Calculated properties

Crystal  Space group  Theory  net spin moment [μ_B/atom]
Y6Fe16Co7  Fm-3m, No. 225  r²SCAN  1.72
Sr2NiSi  P63/mmc  r²SCAN  0.00
ZrTaSi  P4/nmm, No. 129  GGA-PBE  0.00
LuHfPt4Sn2  P6_3/mmc, No. 194  r²SCAN  0.00
MgIn2SnSb4  I-4, No. 82  r²SCAN  0.00
Os3Pt  P6_3/mmc, No. 194  r²SCAN  0.00
Na5Mn5P4N  P-1, No. 2  r²SCAN  0.00
LiRhTiO4  Imma, No. 74  LDA  0.00
Li4YAl8  I4/mmm, No. 139  GGA-PBE  0.00
SrIrGeSb2  I4mm, No. 107  r²SCAN  0.00
Mg5TeO6(TeO3)2  P3, No. 143  r²SCAN+rVV10  0.00
fergusonite YNbO4  C2/c, No. 15  GGA-PBE  0.00
Mg2PN3  Cc, No. 9  r²SCAN  0.00
Ba4NI2Cl3  C2  r²SCAN+rVV10  0.00
WF3  Pm-3m, No. 221  PBE0  0.00
RbAgSe  Cmcm  r²SCAN+rVV10  0.00